{"compound": "Ge4Sn2S3Te3", "space_group": "P3m1, #156", "method": "PET-MAD-S 1.6 (machine-learned potential)", "ΔHf [eV atom⁻¹]": -0.15}
{"compound": "VMnIrAu", "space_group": "Pmmm, #47", "method": "DFT-LDA", "remark": "doubtful", "ΔHf [eV atom⁻¹]": -0.11}
{"compound": "Hf4WN4", "space_group": "I4/m", "method": "r2SCAN meta-GGA", "ΔHf [eV atom⁻¹]": -1.60}
{"compound": "CaRuSi3", "space_group": "Cmmm, #65", "method": "PET-OMat-S (machine-learned potential)", "ΔHf [eV atom⁻¹]": -0.39}
{"compound": "TiMo3S6Te2", "space_group": "P3m1", "method": "rev-vdW-DF2", "ΔHf [eV atom⁻¹]": -0.86}
{"compound": "La2AlGaO6", "space_group": "R-3, #148", "method": "r2SCAN meta-GGA", "ΔHf [eV atom⁻¹]": -3.35}
{"compound": "RbCuGe2", "space_group": "P4_2/mmc, #131", "method": "AM05", "ΔHf [eV atom⁻¹]": 0.57}
{"compound": "Cu4SnPbS4Se2", "space_group": "Cm, #8", "method": "DFT (PBEsol)", "ΔHf [eV atom⁻¹]": -0.28}
{"compound": "Ti2HgBr4", "space_group": "C2/m, #12", "method": "rev-vdW-DF2", "ΔHf [eV atom⁻¹]": -1.18}
{"compound": "HfPtVS6", "space_group": "P-31c", "method": "r2SCAN+D3(BJ)", "ΔHf [eV atom⁻¹]": -1.07}
{"compound": "FeMnCo2Ni8", "space_group": "P-31m", "method": "r2SCAN meta-GGA", "ΔHf [eV atom⁻¹]": -0.04}
{"compound": "Hf2NbGa2", "space_group": "P4/mbm", "method": "LAK", "remark": "doubtful: it includes the strain energy of another functional's geometry", "ΔHf [eV atom⁻¹]": -0.48}
{"compound": "Na5InF8", "space_group": "R-3m", "method": "SCAN", "remark": "doubtful: it includes the strain energy of another functional's geometry", "ΔHf [eV atom⁻¹]": -2.93}
{"compound": "NbAgCu4", "space_group": "F-43m, #216", "method": "HSE06 hybrid DFT", "ΔHf [eV atom⁻¹]": 0.17}
{"compound": "Sn4Cd4Te3Se5", "space_group": "Cmm2", "method": "DFT-LDA", "remark": "doubtful: it includes the strain energy of another functional's geometry", "ΔHf [eV atom⁻¹]": -0.29}
{"compound": "PdTeI2", "space_group": "P2_1/m, #11", "method": "TPSS", "remark": "doubtful: it includes the strain energy of another functional's geometry", "ΔHf [eV atom⁻¹]": -0.27}
{"compound": "C8H6CrO4", "space_group": "P-1, #2", "method": "DFT-LDA", "remark": "doubtful: it includes the strain energy of another functional's geometry", "ΔHf [eV atom⁻¹]": -0.38}
{"compound": "BAl6As6Sb", "space_group": "R3m, #160", "method": "r2SCAN meta-GGA", "ΔHf [eV atom⁻¹]": -0.37}
{"compound": "ZrCuGe2", "space_group": "P4/nmm", "method": "r2SCAN meta-GGA", "ΔHf [eV atom⁻¹]": -0.51}
{"compound": "MgCd3Hg2Te6", "space_group": "C2, #5", "method": "r2SCAN meta-GGA", "ΔHf [eV atom⁻¹]": -0.52}
{"compound": "BAl4P4As", "space_group": "R3m, #160", "method": "PET-OMat-S (machine-learned potential)", "ΔHf [eV atom⁻¹]": -0.37}
{"compound": "TiMnCrO6", "space_group": "P312", "method": "DFT (PBEsol)", "remark": "not the ground state", "ΔHf [eV atom⁻¹]": -2.24}
{"compound": "PbTiGe2O7", "space_group": "C2, #5", "method": "HSE06 hybrid DFT", "ΔHf [eV atom⁻¹]": -2.03}
{"compound": "SrLaBiZrO6", "space_group": "R3, #146", "method": "vdW-DF2", "ΔHf [eV atom⁻¹]": -3.13}
{"compound": "Mg6AgGa2", "space_group": "P-62m, #189", "method": "DFT (PBEsol)", "ΔHf [eV atom⁻¹]": -0.16}
{"compound": "CsAgCdS2", "space_group": "P2/c, #13", "method": "HSE06 hybrid DFT", "ΔHf [eV atom⁻¹]": -0.79}
{"compound": "W2Mn4GeSi", "space_group": "P4/mmm, #123", "method": "RPA@r2SCAN", "remark": "doubtful: it includes the strain energy of another functional's geometry", "ΔHf [eV atom⁻¹]": -0.09}
{"compound": "Zr2WNb2C5", "space_group": "R-3m", "method": "BEEF-vdW", "remark": "doubtful: it includes the strain energy of another functional's geometry", "ΔHf [eV atom⁻¹]": -0.59}
{"compound": "LiTiPt6", "space_group": "P4/mmm, #123", "method": "rMS-RPBEl", "remark": "doubtful: it includes the strain energy of another functional's geometry", "ΔHf [eV atom⁻¹]": -0.71}
{"compound": "Cd2B2SiO7", "space_group": "P-421m", "method": "r2SCAN meta-GGA", "ΔHf [eV atom⁻¹]": -2.33}
{"compound": "Co3PtAl2", "space_group": "Cm, #8", "method": "HSE06 hybrid DFT", "remark": "doubtful", "ΔHf [eV atom⁻¹]": -0.51}
{"compound": "Al5B2P2As5", "space_group": "R3m, #160", "method": "r2SCAN meta-GGA", "ΔHf [eV atom⁻¹]": -0.33}